Computed values

compound & system & functional & remark & reaction threshold energy from thermochemistry at 0 K [eV] \\
\hline
the gas-phase dissociative ionization e⁻ + InH2Ph → InH2⁺ + Ph + 2 e⁻ & - & CCSD(T)//ωB97X-D3(BJ) & not checked against measurements & 9.94 \\
the gas-phase dissociative electron attachment e⁻ + NbO2Br → NbOBr + O⁻ & - & B2GP-PLYP-D3(BJ)//ωB97X-D3(BJ) & not checked against measurements & 5.54 \\
gas-phase ion-pair dissociation e⁻ + Ta(CF$_3$)Cl$_4$ → Ta(CF$_3$)Cl$_3$⁺ (rearranged) + Cl⁻ + e⁻ & - & r2SCAN-D4//ωB97X-D3(BJ) & not checked against measurements & 6.97 \\
electron-induced heterolytic cleavage of gas-phase TeCl into the Te cation and the Cl anion & - & B2GP-PLYP-D3(BJ)//ωB97X-D3(BJ) & not checked against measurements & 7.95 \\
the gas-phase dissociative electron attachment e⁻ + AsH2I → AsHI⁻ + H & - & PBE0-D3(BJ)//ωB97X-D3(BJ) & not checked against measurements & 1.18 \\
gas-phase dissociative electron attachment e⁻ + GaMe → Ga⁻ + CH3 & - & PBE0-D3(BJ)//ωB97X-D3(BJ) & not checked against measurements; an atom's spin-orbit lowering may be too small & 2.27 \\
electron ionization of gaseous Y(SH)$_2$ with neutral loss of Y(SH) to leave SH⁺ and 2 free electrons & - & r2SCAN-D4//ωB97X-D3(BJ) & not checked against measurements & 14.32 \\
the gas-phase dissociative electron attachment e⁻ + RhH(OAc)2 → Rh(OAc)2 + H⁻ & - & r2SCAN-D4//ωB97X-D3(BJ) & not checked against measurements & 2.01 \\
gas-phase ion-pair formation e⁻ + Ni(CO)3(SMe2) → Ni(CO)3⁻ + Me2S⁺ + e⁻ & - & r2SCAN-D4//ωB97X-D3(BJ) & not checked against measurements & 7.93 \\
the gas-phase dissociative electron attachment e⁻ + InMe → In + CH3⁻ & - & PBE0-D3(BJ)//ωB97X-D3(BJ) & not checked against measurements & 2.22 \\
reaction SiF(NH$_3$)(g) + e⁻ → SiF⁻(g) + NH$_3$(g) & - & r2SCAN-D4//ωB97X-D3(BJ) & not checked against measurements & -0.14 \\
dissociative electron attachment to gas-phase CF$_2$Br$_2$ yielding CF$_2$Br⁻ + Br & - & PBE0-D3(BJ)//ωB97X-D3(BJ) & not checked against measurements & 0.61 \\
electron ionization of gaseous SnF(NH$_2$)$_3$ with neutral loss of SnF(NH$_2$)$_2$ to leave NH$_2$⁺ and 2 free electrons & - & CCSD(T)//ωB97X-D3(BJ) & not checked against measurements & 14.32 \\
gas-phase dissociative electron attachment e⁻ + CF3C≡CH → CF2CCH⁻ + F & parent molecule: 3,3,3-trifluoropropyne & PBE0-D3(BJ)//ωB97X-D3(BJ) & not checked against measurements & 3.67 \\
H⁺ fragment ion production via e⁻ + BHBr$_2$ → BBr$_2$ + H⁺ + 2e⁻ in the gas phase & - & ωB97M-V//ωB97X-D3(BJ) & not checked against measurements & 17.92 \\
gas-phase dissociative electron attachment e⁻ + BH2(SMe) → BH2⁻ + SMe & - & r2SCAN-D4//ωB97X-D3(BJ) & not checked against measurements; a ground state's spin is unsure & 4.14 \\
the gas-phase dissociative electron attachment e⁻ + GeH2Cl → GeH2⁻ + Cl & - & r2SCAN-D4//ωB97X-D3(BJ) & not checked against measurements & 1.97 \\
gas-phase dissociative ionization e⁻ + RhMe(CO)2 → RhMe(CO)⁺ + CO + 2 e⁻ & - & ωB97M-V//ωB97X-D3(BJ) & not checked against measurements & 9.05 \\
gas-phase dissociative electron attachment e⁻ + SnH2Et2 → SnH2Et + C2H5⁻ & - & r2SCAN-D4//ωB97X-D3(BJ) & not checked against measurements & 2.87 \\
the gas-phase ion-pair formation e⁻ + AlH(NEt2) → Al(NEt2)⁺ + H⁻ + e⁻ & - & B2GP-PLYP-D3(BJ)//ωB97X-D3(BJ) & not checked against measurements & 8.80 \\
ion-pair dissociation channel e⁻ + In(O)H → InO⁺ + H⁻ + e⁻ (gas phase, cation as loosely bound fragments) & - & ωB97M-V//ωB97X-D3(BJ) & not checked against measurements & 10.52 \\
gas-phase dissociative ionization e⁻ + Si(vinyl)F → SiF + C2H3⁺ + 2 e⁻ & - & PBE0-D3(BJ)//ωB97X-D3(BJ) & not checked against measurements & 12.27 \\
the gas-phase dissociative electron attachment e⁻ + Mo(NtBu)Br2 → Mo(NtBu)Br⁻ + Br & - & ωB97M-V//ωB97X-D3(BJ) & not checked against measurements & 2.16 \\
reaction GaFBr$_2$(g) + e⁻ → GaBr$_2$⁺(g) + F(g) + 2e⁻ & - & B2GP-PLYP-D3(BJ)//ωB97X-D3(BJ) & not checked against measurements & 12.88 \\